Computed values

- γ-pentaniobium trisilicide, dilute Co dopant: DFT (PBEsol) ΔH_sol(Co on Si site) 0.17 eV, solution energy of Co on the Si site at saturation 0.93 eV, ΔV per Co-for-Si substitution -1.7 Å³